Simulation summary

At the r²SCAN+D3(BJ) level, AsIn6P5 (space group #157) (remark: doubtful: it includes the strain energy of another functional's geometry) shows a mixing energy relative to InP and InAs in the P63mc structure of 1.709 meV atom⁻¹. At the r²SCAN+D3(BJ) level, In3As2P (space group Cmc21) (remark: doubtful: it includes the strain energy of another functional's geometry) shows a mixing energy relative to InP and InAs in the P63mc structure of 1.773 meV atom⁻¹.